{"compound": "CdTaNbO6", "space_group": "Cm, monoclinic", "method": "r2SCAN", "K0 [GPa]": 118}
{"compound": "MnFePtNi9", "space_group": "Amm2, orthorhombic", "method": "SevenNet-l3i5 (machine-learned potential)", "K0 [GPa]": 201}
{"compound": "Ba3Sr3Ir3Al2Ga", "space_group": "Cm, monoclinic", "method": "PET-OMat-S (machine-learned potential)", "K0 [GPa]": 22}
{"compound": "ZnAg", "space_group": "Fd-3m, cubic", "method": "SevenNet-0 (machine-learned potential)", "K0 [GPa]": 84}
{"compound": "CsTiTe2", "space_group": "C2/c", "method": "PBEsol", "K0 [GPa]": 13}
{"compound": "NaLiZnSe2", "space_group": "C2/m, monoclinic", "method": "PBEsol", "K0 [GPa]": 27}
{"compound": "Al4NP3", "space_group": "R3m, rhombohedral", "method": "MACE-MPA-0+D3(BJ) (machine-learned potential)", "K0 [GPa]": 106}
{"compound": "Hf4AlP", "space_group": "I422", "method": "MACE-MPA-0 (machine-learned potential)", "K0 [GPa]": 148}
{"compound": "NbMoW2", "space_group": "Imm2, orthorhombic", "method": "MACE-MPA-0 (machine-learned potential)", "K0 [GPa]": 313}
{"compound": "RuCo2Ni", "space_group": "R3m, rhombohedral", "method": "PET-OMat-S (machine-learned potential)", "K0 [GPa]": 204}
{"compound": "Zr5Fe4Co", "space_group": "P4/mmm, tetragonal", "method": "EAM (force field)", "K0 [GPa]": 141}
{"compound": "Mg2NiBr6", "space_group": "C2/m", "method": "PET-OMat-S+D3(BJ) (machine-learned potential)", "K0 [GPa]": 26}
{"compound": "SrMgBiI", "space_group": "R-3m, rhombohedral", "method": "SevenNet-0+D3(BJ) (machine-learned potential)", "K0 [GPa]": 17}
{"compound": "Sc3IrGa2Al3", "space_group": "P-62m", "method": "PET-OMat-S (machine-learned potential)", "K0 [GPa]": 99}
{"compound": "RbSrCl3", "space_group": "Pnma, orthorhombic", "method": "PET-OMat-S (machine-learned potential)", "K0 [GPa]": 19}
{"compound": "Hf4PdPtNi2Si4", "space_group": "Pm", "method": "PBEsol", "K0 [GPa]": 165}
{"compound": "V2Rh3", "space_group": "Immm, orthorhombic", "method": "PET-MAD-S 1.6 (machine-learned potential)", "K0 [GPa]": 210}
{"compound": "Nb4Pd8TlInGa2", "space_group": "Fmmm, orthorhombic", "method": "PET-MAD-S 1.6 (machine-learned potential)", "K0 [GPa]": 134}
{"compound": "MnP-type zirconium monotelluride", "space_group": "Pnma, orthorhombic", "method": "SevenNet-0 (machine-learned potential)", "K0 [GPa]": 99}
{"compound": "CuI2Br", "space_group": "P2_1/m, monoclinic", "method": "SevenNet-l3i5 (machine-learned potential)", "K0 [GPa]": 14}
{"compound": "Ag3AuIn8", "space_group": "P422, tetragonal", "method": "HSE06", "K0 [GPa]": 58}
{"compound": "TaNbW4", "space_group": "P-3m1, trigonal", "method": "MACE-MPA-0 (machine-learned potential)", "K0 [GPa]": 325}
{"compound": "BiSb3Si6S18", "space_group": "P3", "method": "PET-MAD-S 1.6 (machine-learned potential)", "K0 [GPa]": 19}
{"compound": "Mg2PdAl", "space_group": "P6_3/mmc, hexagonal", "method": "PET-MAD-S 1.6 (machine-learned potential)", "K0 [GPa]": 81}
{"compound": "InCdTiCl6", "space_group": "P312, trigonal", "method": "PET-OMat-S (machine-learned potential)", "K0 [GPa]": 16}
{"compound": "Cd3Zn2S2Te3", "space_group": "Imm2, orthorhombic", "method": "Stillinger-Weber (force field)", "K0 [GPa]": 53}
{"compound": "LaYCu2O4", "space_group": "P-3m1, trigonal", "method": "PBEsol", "K0 [GPa]": 117}
{"compound": "ZnHg2Te3", "space_group": "Cmc2_1, orthorhombic", "method": "Stillinger-Weber (force field)", "K0 [GPa]": 45}
{"compound": "In4AsSb3", "space_group": "I-42m", "method": "MACE-MPA-0 (machine-learned potential)", "K0 [GPa]": 43}
{"compound": "Mn5ZnGa4", "space_group": "P4/mmm, tetragonal", "method": "PBEsol", "K0 [GPa]": 145}
{"compound": "Mo2Se3Te", "space_group": "Pm, monoclinic", "method": "rVV10", "K0 [GPa]": 45}
{"compound": "K2NaI3", "space_group": "Immm, orthorhombic", "method": "PET-OMat-S (machine-learned potential)", "K0 [GPa]": 11}